DFT results

formula & case & theory & remark & result \\
\hline
zinc-blende GeSi & Rh atom occupying a Si lattice site, ordered model, neutral, 1 unpaired electron, 1e20 defects/cm³, 300 K, relaxation-time approximation & PBEsol (partly with r2SCAN force constants) + T-matrix and Boltzmann transport & the same calculation in r2SCAN missed its lab check; leaves out scattering by the defect's spin or reorientation; rough, as its electronic state depends on the k-points; the real, disordered material conducts heat much less well & upper cutoff frequency for 50% of the cumulative phonon thermal conductivity 2.4 THz; mean free path below which phonons carry 50% of the heat 92 nm \\
hydroxylated α-Al₂O₃ (0001) facet with bridge-bonded OH at a surface concentration of 15.3/nm² & C atom (in a molecule with no bond to the surface; bonded to H, 2 C and Ru; one of 10 alike) of intact adsorbed RuCp2, coverage 0.73 per nm² & r2SCAN+rVV10 & - & length of the C–H bond 1.08 angstrom; bond distance R(C–C) 1.43 angstrom; length of the C–Ru bond 2.18 angstrom; Δz above the uppermost heavy atom of the adsorbate-free surface 4.2 angstrom \\
Cl on O's site in amorphous Ga-Zn oxide (Ga:Zn = 1:5) & at an O site originally bonded to Ga at 1.80 Å, Ga at 1.82 Å, Zn at 1.96 Å & HISS & a learned potential made the glass; not checked against measurements; one site in one model; includes a lasting rearrangement of the glass & Fermi level, counted upwards from the conduction band minimum, at which the ion takes two electrons and parts into a neutral O vacancy and a distant ion (charge +1) 0.22 eV \\
bare Cu(100) & ordered monolayer of the carboxylic acid C8H8O2 (R-COOH → RCOO* + ½ H2, R = benzyl), 4.51 molecules per nm², 2 per cell & BEEF-vdW on rev-vdW-DF2 geometries & this kind of calculation missed its lab check; such changes were mostly too negative & ΔWF upon coating -0.47 eV \\